DFT results

Crystal  Space group  Case  Method  Remark  Result
orthorhombic TaWSi₄  Cmmm, No. 65  (010) face, 15.9-Å-thick slab  PBE  -  work function 4.22 eV
TiNbSi2  Immm  (010) surface, 6.7 Å film  vdW-DF2  -  density of states within about 0.2 eV of the Fermi level 0.756 states/eV per atom
Mo2S2SeTe  Pm  sheet, 2 layers  HSE06@PBE  doubtful  electron affinity 3.19 eV
ordered In₀.₅Ga₀.₅Te  -  Ge atom occupying a Ga lattice site (Ge_Ga) in a sheet, doped with 25% germanium  r2SCAN  -  height between the outermost atoms 5.295 Å; mean distance from the doped site to its 4 nearest neighbours 2.770 Å; change in area per atom 1.413 %